formula  symmetry  method  real permittivity ε′ at 633 nm  imaginary relative permittivity (2nk) at 633 nm
CoIr  P-6m2  r²SCAN  -9.0  41
LaNb₂N₃  #71  r²SCAN  2.4  17
Ca₂NiRh₄B₄  #69  r²SCAN  -2.3  22
MgCo₂Al₃  #123  r²SCAN  -3.4  23
Pd₃In₂As  #63  r²SCAN  -7.3  15
LaCoNiP2  I-4m2  r²SCAN  -0.66  14
FeIr₃  #139  r²SCAN  -5.3  43
SrPd₂Al₉  #141  r²SCAN  -12  27
TiS  #62  r²SCAN  0.69  16
SrPd₂AsP  #107  r²SCAN  0.31  15
Pt₂Sn  #62  r²SCAN  -1.9  18
CaLaAgGe  #216  r²SCAN  6.5  15